Relaxed structures from a DFT study of Cl on C's site at the Si core of the basal 90° Shockley partial in SiC (P63mc)

They can include metastable forms and reference structures, such as a clean host or a free molecule. Learned potentials proposed many of the starting structures, and made any amorphous part.

The defect in the dipole's cell (C447ClSi448, charge +1), relaxed in r2SCAN:
896
Lattice="19.5527 -20.1928 -1.5565 17.7566 20.1928 1.5522 0 0 12.3107" pbc="T T T"
Si 8.976 -2.387 -0.185
Si 30.215 -7.241 -0.05
C 8.891 -5.504 -0.063
C 17.586 -17.96 -0.013
Si 19.381 -17.337 -0.008
C 19.458 -15.446 -0.01
Si 15.943 -14.788 -0.011
Si 21.248 -14.821 -0.011
C 15.97 -12.901 -0.011
C 21.285 -12.92 -0.013
Si 14.207 -12.27 -0.012
Si 19.515 -12.285 -0.012
Si 24.855 -12.313 -0.019
C 14.204 -10.4 -0.013
C 19.521 -10.394 -0.011
C 24.865 -10.403 -0.013
Si 12.429 -9.787 -0.014
Si 17.743 -9.764 -0.011
Si 23.086 -9.758 -0.012
Si 28.428 -9.788 -0.005
C 12.411 -7.916 -0.019
C 17.719 -7.872 -0.01
C 28.428 -7.885 0.028
C 23.075 -7.845 -0.009
Si 8.884 -7.352 -0.035
Si 14.17 -7.281 -0.012
Si 19.487 -7.242 -0.009
Si 24.864 -7.211 -0.016
C 14.128 -5.406 -0.009
C 19.431 -5.35 -0.007
C 24.814 -5.287 0.001
C 30.316 -5.311 0.045
Si 10.645 -4.887 -0.019
Si 5.414 -4.812 -0.021
Si 15.871 -4.748 -0.006
Si 21.193 -4.708 -0.007
Si 32.097 -4.717 0.003
Si 26.597 -4.636 0.024
C 10.654 -3.057 -0.009
C 5.496 -2.927 -0.019
C 15.77 -2.858 0.001
C 21.073 -2.809 -0.008
C 32.219 -2.788 -0.008
Si 13.985 -2.254 0.003
Si 3.799 -2.238 0.01
Si 19.251 -2.196 -0.004
Si 24.546 -2.099 0.037
C 13.781 -0.368 0.027
C 19.045 -0.311 -0.001
C 36.022 -0.3 -0.006
C 26.51 -2.679 0.128
C 4.06 -0.346 0.071
Si 5.938 0.243 0.122
Si 11.988 0.227 0.07
Si 30.579 -2.02 0.23
Si 27.138 0.562 0.393
Si 9.406 0.202 1.201
C 8.075 -3.029 1.362
Si 25.051 0.547 1.415
C 8.968 2.092 1.413
C 20.237 -17.978 1.533
C 22.122 -15.466 1.529
C 16.808 -15.429 1.527
Si 23.923 -14.852 1.522
Si 18.589 -14.804 1.527
C 13.325 -12.878 1.528
C 18.624 -12.91 1.527
C 23.954 -12.941 1.522
Si 16.858 -12.277 1.527
Si 22.181 -12.295 1.525
C 11.549 -10.408 1.526
C 16.86 -10.396 1.527
C 22.19 -10.394 1.527
C 27.535 -10.431 1.53
Si 9.772 -9.804 1.524
Si 15.084 -9.774 1.527
Si 20.409 -9.762 1.528
Si 25.762 -9.762 1.525
C 9.765 -7.942 1.511
C 15.062 -7.892 1.525
C 20.389 -7.861 1.53
C 25.759 -7.833 1.532
Si 11.529 -7.324 1.526
Si 16.822 -7.256 1.529
Si 22.166 -7.229 1.529
Si 27.549 -7.208 1.535
C 6.26 -5.456 1.515
C 11.509 -5.464 1.529
C 16.769 -5.371 1.532
C 22.11 -5.331 1.534
C 27.561 -5.258 1.539
Si 8.032 -4.877 1.457
Si 13.24 -4.787 1.529
Si 18.521 -4.726 1.533
Si 23.88 -4.686 1.537
Si 29.401 -4.675 1.533
C 2.898 -2.871 1.541
C 13.166 -2.897 1.541
C 18.405 -2.833 1.536
C 29.463 -2.752 1.537
Si 6.378 -2.359 1.525
Si 11.395 -2.312 1.526
Si 16.602 -2.216 1.542
Si 21.907 -2.172 1.542
C 21.675 -0.289 1.535
C 33.382 -0.276 1.507
Si 19.875 0.332 1.543
Si 35.186 0.344 1.528
Si 29.926 0.433 1.544
C 19.716 2.223 1.543
Si 5.187 2.796 1.544
Si 10.752 2.754 1.515
Si 16.148 2.821 1.546
Si 21.455 2.873 1.543
Si 31.864 2.909 1.546
C 5.25 4.695 1.535
C 10.688 4.654 1.531
C 16.066 4.71 1.543
C 21.391 4.754 1.547
C 31.922 4.786 1.543
Si 7.058 5.303 1.508
Si 12.468 5.31 1.539
Si 17.833 5.356 1.543
Si 28.423 5.465 1.547
C 7.077 7.222 1.527
C 12.445 7.218 1.541
C 17.798 7.25 1.543
C 23.116 7.288 1.548
C 28.425 7.325 1.542
Si 10.655 7.844 1.538
Si 16.012 7.867 1.543
Si 21.338 7.891 1.545
Si 26.649 7.921 1.548
C 10.66 9.757 1.544
C 16.01 9.762 1.544
C 21.329 9.767 1.543
C 26.644 9.779 1.538
Si 14.23 10.393 1.543
Si 19.558 10.397 1.543
Si 24.867 10.386 1.54
C 14.259 12.304 1.548
C 19.575 12.287 1.544
C 24.867 12.252 1.535
Si 16.045 12.924 1.547
Si 21.35 12.899 1.542
C 16.105 14.823 1.548
C 21.394 14.781 1.543
Si 17.902 15.447 1.549
C 23.744 -2.783 1.554
Si 33.175 -2.169 1.556
Si 27.655 -2.066 1.618
C 11.155 -0.423 1.592
C 1.353 -0.316 1.551
C 16.385 -0.332 1.559
Si 3.162 0.303 1.567
Si 14.564 0.284 1.583
C 3.357 2.194 1.551
C 14.379 2.175 1.55
C 30.083 2.305 1.559
C 24.901 2.397 1.552
Si 26.652 3.005 1.605
C 26.661 4.853 1.573
Si 23.139 5.413 1.554
C 18.018 17.346 1.555
Si 16.28 17.997 1.553
C 28.159 -0.223 1.728
C 6.749 -0.524 1.758
C 8.28 -0.529 2.472
Si 8.811 -2.358 2.905
Si 8.883 -7.338 3.045
C 8.88 -5.48 3.02
Si 10.618 -4.831 3.049
Si 24.671 -2.116 3.049
C 24.399 -0.234 3.004
C 30.827 -0.241 3.015
Si 7.944 2.716 2.971
C 7.955 4.637 3.026
C 17.579 -17.961 3.065
Si 19.375 -17.337 3.069
C 19.454 -15.446 3.067
Si 15.953 -14.776 3.067
Si 21.245 -14.821 3.066
C 15.977 -12.894 3.067
C 21.282 -12.92 3.064
Si 14.209 -12.272 3.068
Si 19.513 -12.285 3.066
Si 24.856 -12.315 3.059
C 14.206 -10.402 3.066
C 19.519 -10.394 3.067
C 24.866 -10.401 3.065
Si 12.432 -9.792 3.064
Si 17.742 -9.765 3.067
Si 23.085 -9.758 3.066
Si 28.432 -9.771 3.063
C 12.417 -7.926 3.059
C 17.718 -7.873 3.068
C 23.074 -7.844 3.069
C 28.443 -7.833 3.077
Si 14.172 -7.283 3.063
Si 19.486 -7.242 3.069
Si 24.858 -7.203 3.068
Si 30.241 -7.223 3.067
C 14.131 -5.407 3.064
C 19.429 -5.352 3.072
C 24.832 -5.285 3.07
C 30.269 -5.291 3.087
Si 5.415 -4.818 3.064
Si 15.87 -4.746 3.071
Si 21.191 -4.71 3.072
Si 32.097 -4.709 3.073
Si 26.623 -4.624 3.074
C 5.503 -2.941 3.072
C 10.576 -2.938 3.056
C 15.765 -2.854 3.078
C 21.065 -2.816 3.077
C 32.196 -2.8 3.079
C 26.574 -2.682 3.077
Si 3.795 -2.248 3.08
Si 13.975 -2.248 3.085
Si 19.249 -2.199 3.077
Si 30.43 -2.105 3.101
C 3.979 -0.35 3.109
C 13.695 -0.367 3.14
C 19.035 -0.314 3.075
C 36.015 -0.301 3.077
Si 5.772 0.24 3.146
Si 0.519 0.324 3.094
Si 17.236 0.312 3.087
Si 22.536 0.366 3.053
Si 32.578 0.372 3.055
C 6.071 2.129 3.067
C 11.661 2.117 3.086
C 17.065 2.204 3.083
C 22.347 2.251 3.082
C 32.713 2.261 3.076
C 27.523 2.385 3.148
Si 2.495 2.832 3.093
Si 13.45 2.78 3.09
Si 18.816 2.846 3.08
Si 24.059 2.939 3.104
Si 34.493 2.878 3.077
Si 29.272 3.015 3.095
C 13.376 4.677 3.081
C 18.737 4.732 3.082
C 24.026 4.806 3.102
C 29.298 4.86 3.083
Si 9.759 5.273 3.065
Si 15.154 5.333 3.082
Si 20.494 5.378 3.084
Si 31.07 5.445 3.082
Si 25.777 5.453 3.108
C 9.758 7.199 3.076
C 15.123 7.235 3.082
C 20.462 7.265 3.083
C 25.768 7.315 3.091
Si 7.976 7.849 3.073
Si 13.333 7.854 3.081
Si 18.681 7.879 3.082
Si 23.991 7.909 3.086
Si 29.31 7.924 3.082
C 13.336 9.758 3.083
C 18.673 9.765 3.082
C 23.984 9.773 3.08
Si 11.556 10.408 3.084
Si 16.899 10.396 3.082
Si 22.211 10.393 3.081
C 11.574 12.319 3.086
C 16.924 12.296 3.085
C 22.219 12.271 3.08
Si 13.364 12.933 3.084
Si 18.704 12.916 3.084
Si 23.992 12.87 3.073
C 13.431 14.845 3.092
C 18.761 14.807 3.086
Si 20.547 15.427 3.084
Si 15.239 15.454 3.091
C 15.358 17.361 3.093
Si 18.925 17.98 3.095
Si 11.818 0.218 3.187
Si 27.871 0.577 3.447
Si 8.342 0.212 4.293
C 8.061 -3.008 4.496
Si 29.971 0.556 4.468
C 8.797 2.078 4.502
C 20.236 -17.977 4.606
C 22.121 -15.464 4.603
C 16.806 -15.431 4.605
Si 23.922 -14.85 4.596
Si 18.588 -14.805 4.606
C 13.322 -12.885 4.606
C 18.623 -12.911 4.606
C 23.952 -12.94 4.597
Si 16.858 -12.277 4.606
Si 22.18 -12.295 4.602
C 11.549 -10.408 4.603
C 16.859 -10.396 4.607
C 22.19 -10.394 4.604
C 27.537 -10.415 4.6
Si 9.773 -9.805 4.598
Si 15.084 -9.772 4.605
Si 20.409 -9.76 4.605
Si 25.761 -9.757 4.603
C 9.766 -7.944 4.584
C 15.061 -7.89 4.604
C 20.391 -7.859 4.607
C 25.761 -7.829 4.608
Si 11.528 -7.321 4.589
Si 16.821 -7.256 4.606
Si 22.168 -7.224 4.607
Si 27.548 -7.187 4.613
C 6.26 -5.462 4.597
C 11.507 -5.459 4.582
C 16.767 -5.371 4.609
C 22.123 -5.323 4.609
C 27.536 -5.241 4.626
Si 8.024 -4.868 4.556
Si 13.247 -4.798 4.603
Si 18.519 -4.727 4.61
Si 23.902 -4.671 4.608
Si 29.345 -4.627 4.609
C 2.903 -2.866 4.621
C 13.18 -2.919 4.613
C 18.401 -2.834 4.613
C 23.806 -2.764 4.6
C 29.338 -2.632 4.602
Si 11.414 -2.365 4.626
Si 6.382 -2.299 4.608
Si 16.602 -2.217 4.617
Si 21.937 -2.171 4.604
Si 33.15 -2.173 4.607
C 1.37 -0.317 4.641
C 16.398 -0.332 4.624
C 21.684 -0.291 4.581
C 33.371 -0.279 4.606
Si 14.589 0.286 4.641
Si 19.879 0.33 4.603
Si 35.175 0.343 4.616
Si 25.107 0.395 4.6
C 3.372 2.188 4.634
C 14.394 2.178 4.623
C 19.714 2.222 4.617
C 24.953 2.29 4.633
C 30.14 2.4 4.62
Si 10.683 2.681 4.599
Si 5.207 2.781 4.627
Si 16.155 2.825 4.621
Si 21.452 2.871 4.618
Si 31.894 2.947 4.617
C 10.655 4.614 4.61
C 5.256 4.684 4.615
C 16.069 4.713 4.62
C 21.389 4.754 4.622
C 26.66 4.839 4.65
C 31.941 4.814 4.618
Si 7.064 5.288 4.589
Si 12.451 5.292 4.616
Si 17.835 5.358 4.62
Si 23.134 5.423 4.628
Si 28.422 5.458 4.631
C 7.078 7.212 4.607
C 12.435 7.211 4.618
C 17.799 7.252 4.621
C 23.113 7.294 4.625
C 28.424 7.321 4.623
Si 10.651 7.847 4.615
Si 16.012 7.868 4.62
Si 21.337 7.894 4.622
Si 26.649 7.92 4.627
C 10.657 9.763 4.62
C 16.009 9.763 4.621
C 21.328 9.769 4.62
C 26.643 9.777 4.616
Si 14.23 10.398 4.621
Si 19.558 10.397 4.621
Si 24.868 10.388 4.617
C 14.257 12.307 4.624
C 19.575 12.286 4.622
C 24.868 12.256 4.612
Si 16.045 12.924 4.624
Si 21.35 12.898 4.62
C 16.108 14.822 4.628
C 21.394 14.779 4.621
Si 17.904 15.448 4.627
C 18.02 17.348 4.634
Si 16.278 17.995 4.634
Si 27.373 -2.059 4.674
C 6.597 -0.404 4.687
Si 3.19 0.298 4.667
Si 26.661 2.983 4.676
C 11.024 -0.536 4.836
C 26.89 -0.227 4.799
C 9.483 -0.557 5.513
Si 8.976 -2.387 5.971
C 17.586 -17.96 6.14
Si 19.381 -17.337 6.145
C 19.458 -15.446 6.145
Si 15.943 -14.787 6.143
Si 21.248 -14.821 6.144
C 15.97 -12.901 6.144
C 21.284 -12.92 6.142
Si 14.207 -12.27 6.144
Si 19.514 -12.285 6.143
Si 24.854 -12.313 6.135
C 14.204 -10.4 6.143
C 19.52 -10.394 6.144
C 24.864 -10.4 6.14
Si 12.429 -9.787 6.142
Si 17.743 -9.764 6.144
Si 23.084 -9.757 6.143
Si 28.433 -9.771 6.14
C 12.411 -7.916 6.136
C 17.719 -7.872 6.145
C 23.074 -7.843 6.145
C 28.443 -7.834 6.145
Si 8.884 -7.352 6.12
Si 14.17 -7.282 6.143
Si 19.487 -7.241 6.146
Si 24.857 -7.202 6.148
Si 30.241 -7.223 6.147
C 8.891 -5.504 6.092
C 14.128 -5.406 6.147
C 19.431 -5.351 6.147
C 30.268 -5.29 6.132
Si 10.645 -4.887 6.136
Si 5.414 -4.812 6.134
Si 15.87 -4.748 6.149
Si 21.194 -4.708 6.146
Si 32.091 -4.702 6.144
C 10.654 -3.057 6.146
C 5.497 -2.927 6.136
C 21.072 -2.811 6.14
C 32.177 -2.78 6.137
Si 19.252 -2.197 6.148
Si 30.391 -2.099 6.089
C 24.225 -0.255 6.104
C 36.024 -0.302 6.147
C 30.648 -0.206 6.071
Si 22.476 0.356 6.129
Si 32.512 0.383 6.119
C 11.687 2.118 6.141
Si 7.955 2.719 6.09
C 7.959 4.638 6.125
Si 9.759 5.277 6.144
Si 7.977 7.856 6.146
C 24.83 -5.282 6.154
Si 26.621 -4.622 6.19
C 15.769 -2.858 6.156
Si 13.984 -2.255 6.158
Si 3.799 -2.238 6.166
Si 24.63 -2.11 6.164
C 13.781 -0.368 6.183
C 4.061 -0.346 6.226
C 19.045 -0.312 6.151
Si 11.988 0.227 6.226
Si 0.514 0.325 6.166
Si 17.23 0.312 6.165
C 6.101 2.138 6.183
C 17.062 2.203 6.162
C 22.339 2.25 6.153
C 32.702 2.263 6.154
C 27.511 2.36 6.228
Si 2.492 2.835 6.166
Si 13.462 2.793 6.153
Si 18.816 2.844 6.158
Si 24.056 2.942 6.155
Si 34.49 2.875 6.157
Si 29.263 2.964 6.171
C 13.381 4.685 6.155
C 18.737 4.73 6.159
C 24.024 4.807 6.159
C 29.291 4.828 6.167
Si 15.157 5.337 6.157
Si 20.494 5.377 6.16
Si 25.777 5.449 6.181
Si 31.064 5.434 6.158
C 9.758 7.203 6.152
C 15.123 7.238 6.158
C 20.462 7.264 6.16
C 25.768 7.313 6.168
Si 13.333 7.855 6.156
Si 18.681 7.879 6.16
Si 23.991 7.908 6.163
Si 29.31 7.926 6.16
C 13.334 9.76 6.158
C 18.674 9.765 6.16
C 23.984 9.772 6.157
Si 11.555 10.407 6.159
Si 16.9 10.396 6.16
Si 22.211 10.392 6.158
C 11.577 12.329 6.163
C 16.924 12.295 6.162
C 22.219 12.271 6.158
Si 13.373 12.938 6.164
Si 18.705 12.916 6.161
Si 23.993 12.867 6.153
C 13.427 14.847 6.167
C 18.764 14.807 6.164
Si 20.549 15.429 6.163
Si 15.237 15.459 6.166
C 15.349 17.364 6.169
Si 18.93 17.98 6.174
C 26.568 -2.679 6.251
Si 5.939 0.242 6.278
Si 27.158 0.548 6.525
Si 9.406 0.202 7.357
C 8.075 -3.029 7.518
Si 8.032 -4.877 7.612
Si 33.182 -2.167 7.649
C 33.38 -0.274 7.649
Si 25.061 0.545 7.559
C 8.968 2.091 7.568
C 20.237 -17.978 7.688
C 22.122 -15.466 7.684
C 16.81 -15.426 7.682
Si 23.923 -14.852 7.676
Si 18.59 -14.802 7.682
C 13.325 -12.88 7.683
C 18.624 -12.909 7.682
C 23.954 -12.941 7.676
Si 16.858 -12.277 7.682
Si 22.181 -12.295 7.68
C 11.549 -10.409 7.682
C 16.86 -10.396 7.682
C 22.191 -10.394 7.682
C 27.535 -10.432 7.67
Si 9.772 -9.804 7.679
Si 15.084 -9.774 7.682
Si 20.409 -9.761 7.683
Si 25.762 -9.762 7.68
C 9.765 -7.942 7.667
C 15.062 -7.893 7.681
C 20.389 -7.861 7.685
C 25.759 -7.833 7.683
Si 11.529 -7.324 7.681
Si 16.822 -7.256 7.684
Si 22.166 -7.229 7.686
Si 27.55 -7.208 7.691
C 6.26 -5.456 7.671
C 11.509 -5.464 7.684
C 16.769 -5.371 7.687
C 22.111 -5.33 7.685
C 27.563 -5.257 7.714
Si 13.24 -4.787 7.685
Si 18.521 -4.727 7.687
Si 23.882 -4.685 7.687
Si 29.404 -4.673 7.689
C 2.898 -2.872 7.696
C 13.166 -2.897 7.697
C 18.405 -2.833 7.689
C 23.747 -2.783 7.675
C 29.467 -2.75 7.68
Si 6.378 -2.359 7.681
Si 11.395 -2.312 7.681
Si 16.602 -2.216 7.696
Si 21.91 -2.172 7.681
C 11.155 -0.423 7.747
C 1.353 -0.316 7.705
C 16.385 -0.332 7.713
C 21.676 -0.289 7.681
Si 3.162 0.303 7.722
Si 14.564 0.284 7.738
Si 19.876 0.332 7.693
Si 35.186 0.345 7.675
Si 29.921 0.436 7.65
C 3.357 2.194 7.706
C 14.379 2.176 7.705
C 19.716 2.223 7.696
C 30.083 2.307 7.709
C 24.905 2.394 7.709
Si 5.186 2.795 7.699
Si 10.752 2.754 7.67
Si 16.147 2.822 7.7
Si 21.455 2.873 7.693
Si 31.864 2.909 7.695
C 5.249 4.694 7.69
C 10.688 4.655 7.685
C 16.065 4.711 7.697
C 21.391 4.754 7.699
C 26.662 4.85 7.731
C 31.922 4.787 7.697
Si 7.057 5.302 7.662
Si 12.468 5.312 7.694
Si 17.833 5.356 7.697
Si 23.139 5.413 7.704
Si 28.423 5.465 7.704
C 7.075 7.22 7.679
C 12.444 7.222 7.696
C 17.797 7.251 7.698
C 23.116 7.288 7.702
C 28.425 7.325 7.699
Si 10.653 7.847 7.692
Si 16.011 7.868 7.698
Si 21.338 7.891 7.699
Si 26.649 7.921 7.704
C 10.657 9.763 7.695
C 16.009 9.763 7.699
C 21.329 9.767 7.698
C 26.644 9.779 7.694
Si 14.23 10.396 7.699
Si 19.558 10.396 7.699
Si 24.867 10.386 7.695
C 14.257 12.304 7.701
C 19.576 12.287 7.7
C 24.867 12.252 7.69
Si 16.045 12.923 7.701
Si 21.351 12.899 7.697
C 16.109 14.821 7.701
C 21.395 14.78 7.698
Si 17.905 15.446 7.703
C 18.022 17.345 7.708
Si 16.283 17.995 7.7
Si 27.656 -2.069 7.754
Si 26.656 3 7.758
C 6.749 -0.524 7.913
C 28.161 -0.226 7.893
C 8.28 -0.529 8.627
Si 30.636 -2.019 8.942
Si 8.811 -2.358 9.061
C 30.846 -0.209 9.14
Si 7.944 2.716 9.126
C 17.582 -17.957 9.221
Si 19.378 -17.335 9.224
C 19.456 -15.445 9.222
Si 15.953 -14.776 9.222
Si 21.246 -14.82 9.221
C 15.976 -12.895 9.222
C 21.283 -12.919 9.22
Si 14.209 -12.272 9.223
Si 19.514 -12.285 9.221
Si 24.857 -12.315 9.213
C 14.206 -10.403 9.222
C 19.52 -10.394 9.222
C 24.866 -10.404 9.218
Si 12.432 -9.792 9.22
Si 17.742 -9.765 9.222
Si 23.087 -9.758 9.221
Si 28.428 -9.787 9.209
C 12.418 -7.926 9.215
C 17.718 -7.873 9.223
C 28.428 -7.885 9.194
C 23.076 -7.845 9.223
Si 8.883 -7.339 9.201
Si 14.172 -7.282 9.218
Si 19.487 -7.242 9.224
Si 24.866 -7.212 9.233
C 8.88 -5.48 9.175
C 14.131 -5.407 9.219
C 19.429 -5.352 9.226
C 24.819 -5.289 9.223
C 30.318 -5.308 9.177
Si 5.414 -4.818 9.22
Si 10.618 -4.831 9.205
Si 15.871 -4.746 9.226
Si 21.191 -4.71 9.225
Si 32.104 -4.722 9.214
Si 26.602 -4.636 9.242
C 5.502 -2.941 9.228
C 10.576 -2.938 9.211
C 15.766 -2.854 9.233
C 21.067 -2.814 9.224
C 32.247 -2.806 9.221
C 26.519 -2.673 9.208
Si 3.794 -2.248 9.235
Si 13.976 -2.248 9.241
Si 19.248 -2.198 9.228
Si 24.598 -2.105 9.175
C 19.035 -0.313 9.227
C 36.012 -0.299 9.229
C 24.375 -0.222 9.155
Si 0.519 0.325 9.248
Si 17.236 0.312 9.24
Si 22.519 0.373 9.2
Si 32.603 0.394 9.198
C 6.071 2.129 9.222
C 11.661 2.117 9.241
C 17.064 2.204 9.237
C 22.34 2.256 9.235
C 32.719 2.271 9.229
Si 2.495 2.832 9.247
Si 13.45 2.78 9.244
Si 18.815 2.847 9.233
Si 24.051 2.949 9.25
Si 34.5 2.884 9.23
Si 29.276 3.008 9.249
C 7.954 4.637 9.18
C 13.376 4.677 9.235
C 18.737 4.732 9.236
C 29.299 4.853 9.24
Si 9.759 5.273 9.219
Si 15.155 5.333 9.237
Si 20.493 5.379 9.237
Si 31.071 5.443 9.237
C 9.758 7.199 9.229
C 15.123 7.235 9.237
C 20.462 7.265 9.237
C 25.768 7.315 9.246
Si 7.976 7.849 9.22
Si 13.333 7.854 9.237
Si 18.681 7.879 9.237
Si 23.991 7.909 9.241
Si 29.31 7.924 9.238
C 13.336 9.758 9.238
C 18.673 9.765 9.237
C 23.983 9.773 9.235
Si 11.556 10.409 9.234
Si 16.899 10.397 9.238
Si 22.211 10.393 9.236
C 11.573 12.321 9.241
C 16.924 12.296 9.239
C 22.219 12.271 9.236
Si 13.364 12.934 9.239
Si 18.704 12.916 9.239
Si 23.992 12.87 9.229
C 13.431 14.845 9.233
C 18.761 14.807 9.242
Si 20.547 15.427 9.24
Si 15.239 15.454 9.238
C 15.362 17.36 9.237
Si 18.925 17.98 9.249
Si 30.215 -7.239 9.266
C 3.978 -0.35 9.265
C 13.696 -0.367 9.295
Si 5.771 0.24 9.301
Si 11.818 0.218 9.342
C 27.525 2.377 9.309
C 24.023 4.812 9.254
Si 25.776 5.453 9.262
Si 27.862 0.57 9.592
Si 8.342 0.212 10.448
Si 29.975 0.535 10.634
C 9.766 -7.944 10.739
Si 11.528 -7.321 10.745
C 11.507 -5.459 10.737
Si 8.023 -4.868 10.711
C 8.061 -3.008 10.651
Cl 29.309 -2.53 10.747
C 21.675 -0.286 10.736
C 8.797 2.078 10.658
Si 7.065 5.29 10.743
C 20.236 -17.976 10.762
C 22.121 -15.464 10.758
C 16.808 -15.429 10.761
Si 18.59 -14.804 10.762
Si 23.923 -14.85 10.752
C 13.322 -12.887 10.762
C 18.624 -12.91 10.761
C 23.954 -12.94 10.752
Si 16.859 -12.277 10.762
Si 22.181 -12.295 10.758
C 11.55 -10.408 10.758
C 16.859 -10.396 10.762
C 22.191 -10.395 10.76
C 27.538 -10.425 10.755
Si 9.773 -9.805 10.754
Si 15.084 -9.772 10.76
Si 20.41 -9.761 10.761
Si 25.762 -9.757 10.758
C 15.061 -7.89 10.759
C 20.391 -7.859 10.762
C 25.77 -7.843 10.763
Si 16.822 -7.255 10.762
Si 22.169 -7.227 10.763
Si 27.614 -7.202 10.769
C 6.26 -5.462 10.752
C 16.768 -5.371 10.764
Si 29.343 -5.391 10.767
C 22.117 -5.324 10.764
C 27.468 -5.242 10.785
Si 13.247 -4.798 10.759
Si 18.52 -4.727 10.765
Si 23.894 -4.678 10.764
C 2.9 -2.866 10.776
C 13.181 -2.919 10.768
C 18.404 -2.833 10.768
C 23.785 -2.761 10.754
Si 11.415 -2.365 10.781
Si 6.381 -2.299 10.764
Si 16.603 -2.217 10.772
Si 21.916 -2.167 10.758
Si 33.173 -2.151 10.763
Si 26.882 -1.949 10.838
C 6.597 -0.404 10.843
C 1.368 -0.316 10.796
C 16.399 -0.332 10.779
C 33.374 -0.265 10.76
Si 3.189 0.299 10.822
Si 14.589 0.286 10.796
Si 19.872 0.333 10.758
Si 35.183 0.348 10.771
Si 25.04 0.446 10.753
C 3.372 2.188 10.79
C 14.395 2.178 10.778
C 19.71 2.223 10.772
C 24.934 2.317 10.787
C 30.145 2.378 10.776
Si 10.683 2.681 10.754
Si 5.207 2.781 10.783
Si 16.155 2.824 10.776
Si 21.447 2.875 10.773
Si 31.899 2.945 10.773
Si 26.656 2.985 10.832
C 10.655 4.614 10.765
C 5.257 4.685 10.77
C 16.07 4.712 10.775
C 21.387 4.756 10.776
C 26.657 4.839 10.804
C 31.94 4.81 10.774
Si 12.451 5.29 10.771
Si 17.836 5.357 10.775
Si 23.132 5.426 10.782
Si 28.422 5.455 10.787
C 7.08 7.214 10.759
C 12.437 7.207 10.773
C 17.8 7.251 10.776
C 23.112 7.296 10.78
C 28.424 7.318 10.779
Si 10.653 7.845 10.769
Si 16.013 7.867 10.775
Si 21.336 7.895 10.777
Si 26.649 7.92 10.782
C 10.66 9.757 10.772
C 16.01 9.762 10.776
C 21.328 9.769 10.775
C 26.643 9.777 10.771
Si 14.231 10.395 10.777
Si 19.557 10.397 10.776
Si 24.868 10.388 10.772
C 14.259 12.307 10.777
C 19.574 12.287 10.777
C 24.868 12.256 10.767
Si 16.045 12.925 10.777
Si 21.349 12.898 10.775
C 16.105 14.824 10.781
C 21.394 14.779 10.777
Si 17.902 15.448 10.782
C 18.018 17.349 10.787
Si 16.277 17.997 10.784
C 11.024 -0.536 10.991
C 26.819 -0.16 10.953
C 9.483 -0.557 11.668
Si 7.955 2.72 12.245
C 24.203 -0.242 12.265
C 30.682 -0.19 12.26
Si 0.514 0.326 12.323
Si 17.23 0.312 12.322
Si 22.455 0.365 12.29
Si 32.541 0.4 12.289
C 6.101 2.138 12.338
C 11.688 2.118 12.297
C 17.062 2.203 12.318
C 22.331 2.256 12.309
C 32.708 2.271 12.313
Si 2.492 2.836 12.322
Si 13.462 2.792 12.308
Si 18.815 2.844 12.315
Si 34.496 2.88 12.314
Si 24.045 2.954 12.316
Si 29.263 2.955 12.33
C 7.958 4.64 12.28
C 13.382 4.683 12.311
C 18.737 4.73 12.315
C 24.02 4.814 12.317
C 29.291 4.821 12.322
Si 9.76 5.277 12.3
Si 15.159 5.334 12.312
Si 20.494 5.378 12.317
Si 31.063 5.431 12.315
Si 25.775 5.452 12.337
C 9.759 7.201 12.307
C 15.127 7.233 12.313
C 20.462 7.264 12.316
C 25.767 7.314 12.322
Si 13.337 7.847 12.311
Si 7.978 7.854 12.302
Si 18.681 7.879 12.316
Si 23.99 7.909 12.319
Si 29.31 7.925 12.315
C 13.342 9.746 12.313
C 18.673 9.765 12.315
C 23.984 9.773 12.313
Si 11.564 10.39 12.314
Si 16.899 10.396 12.316
Si 22.211 10.392 12.314
C 11.609 12.288 12.318
C 16.923 12.296 12.317
C 22.219 12.271 12.313
Si 13.374 12.928 12.319
Si 18.703 12.917 12.317
Si 23.993 12.867 12.308
C 18.761 14.808 12.319
C 13.424 14.85 12.322
Si 20.547 15.429 12.318
Si 15.236 15.461 12.321
C 15.353 17.367 12.324
Si 18.927 17.981 12.33
C 27.506 2.36 12.382
